Computed values

At the r2SCAN+rVV10 with HSE06 band edges level, rhombohedral CaPtF6(01-12) with a hexagonal WC(11-20) overlayer (remark: this method failed a lab check: a barrier's change between two metals on one substrate) shows a barrier height Φ_Bn of 1.03 eV and a barrier height Φ_Bp of 3.62 eV. According to r2SCAN+rVV10 with HSE06 band edges, a monoclinic As2Te3(100)/cubic SrTiO3(100) heterostructure has a hole barrier from As2Te3 into SrTiO3 of 1.85 eV and an electron barrier from SrTiO3 into As2Te3 of -0.82 eV. At the r2SCAN+rVV10 level, a film of hexagonal WC(10-10) on 4H SiC(10-10) (remark: this method failed a lab check: work of separation) shows a separation work of 3.41 J/m^2. At the r2SCAN with hybrid band edges level, the GaN/La0.7Sc0.3O1.29N0.14 interface (remark: a learned potential made the glass; this method failed a lab check: barrier for electrons) shows an electron tunneling barrier of 1.406 eV. According to r2SCAN+rVV10, a film of β-Mo2N(100) on α-Ta(110) has a separation work of 4.77 J/m^2, a minimum atom–atom distance between film and substrate of 2.12 Å and a contact potential difference V_CPD of -0.99 eV. According to r2SCAN+rVV10 with HSE06 band edges, a tetragonal Ga2AsP(100) [zincblende (110)]/SiO2(100) (P41212) heterostructure has a hole barrier from Ga2AsP into SiO2 of 3.26 eV and an electron barrier from SiO2 into Ga2AsP of -2.53 eV. According to DFT-r2SCAN, the InGaP2/B2O3 interface (remark: a learned potential made the glass; this method failed its lab check) has a gate dielectric density of 1.553 g/cm3 and an optical dielectric constant of the insulator of 1.930. According to r2SCAN+rVV10 with HSE06 band edges, orthorhombic PdSe2(001) with a bcc Nb(110) overlayer (remark: this method failed a lab check: a barrier's change between two metals on one substrate) has a barrier height Φ_Bp of 0.24 eV.